DFT results

| compound | symmetry | system | functional | remark | result |
|---|---|---|---|---|---|
| GaB4NP4 | R3m | - | MS2 | - | density of states within about 0.2 eV of the Fermi level 0.107 states/eV per atom |
| Ta4Rh | I4/m | - | r²SCAN | - | density of states within about 0.2 eV of the Fermi level 0.640 states/eV per atom |
| Te4 Zr5 | I4/m, No. 87 | +1.6% biaxial strain in (001), no Poisson relaxation | r²SCAN | - | density of states within about 0.2 eV of the Fermi level 0.629 states/eV per atom; energy relative to the unstrained cell 6.512 meV/atom; mean in-plane stress, positive in tension 2.483 GPa |
| Ti5Ga2N3 | R-3m | - | r²SCAN | - | density of states within about 0.2 eV of the Fermi level 0.507 states/eV per atom |
| As1 Sb2 Se4 | R-3m, No. 166 | - | rVV10 | - | density of states within about 0.2 eV of the Fermi level 0.464 states/eV per atom |
| Rh1 V1 | Cmmm, No. 65 | -2.25% axial strain in the [010] direction | WC | - | density of states within about 0.2 eV of the Fermi level 0.829 states/eV per atom; mean Fermi velocity 2.653 10⁵ m/s |
| Ge1 Nb1 O4 | Cmmm, No. 65 | (001)-plane biaxial strain: -2% | HSE06 | - | density of states within about 0.2 eV of the Fermi level 0.063 states/eV per atom |
| C5 Ta2 Ti1 W2 | R3m, No. 160 | - | PBEsol | doubtful | density of states within about 0.2 eV of the Fermi level 0.362 states/eV per atom |
| TaHf2C2 | R-3m | - | r2SCAN+rVV10 | - | density of states within about 0.2 eV of the Fermi level 0.659 states/eV per atom |
| TiNi2Al | Fm-3m | +0.8% biaxial strain in the (001) plane | LDA | - | density of states within about 0.2 eV of the Fermi level 0.848 states/eV per atom; mean Fermi velocity 2.969 10⁵ m/s; energy relative to the unstrained cell 0.927 meV/atom; mean in-plane stress, positive in tension 1.620 GPa |
| Mo1 Ni7 | P-6m2, No. 187 | (0001)-plane biaxial strain: -0.5% | MVS | - | density of states within about 0.2 eV of the Fermi level 1.069 states/eV per atom |
| YCo2Mg3 | P6/mmm | - | r²SCAN | - | density of states within about 0.2 eV of the Fermi level 0.632 states/eV per atom; spin polarisation near the Fermi level -10.39 %; largest spin moment on one atom 1.752 μB |
| Ba2 Ca2 Cu1 Zn1 | Pm, No. 6 | using the Ba2Ca2ZnCd cell parameters | r²SCAN | - | density of states within about 0.2 eV of the Fermi level 1.049 states/eV per atom |
| Cu3 Nb4 Rh1 | Pmmm, No. 47 | - | SCAN+rVV10 | - | density of states within about 0.2 eV of the Fermi level 0.746 states/eV per atom |
| Fe6 In1 Si1 | R-3m, No. 166 | spin polarization neglected | PBEsol | - | density of states within about 0.2 eV of the Fermi level 2.022 states/eV per atom; energy relative to the ferromagnetic start 255.1 meV per Fe atom |
| PbZn2SnS4 | Pmmm | - | r²SCAN | - | density of states within about 0.2 eV of the Fermi level 0.184 states/eV per atom |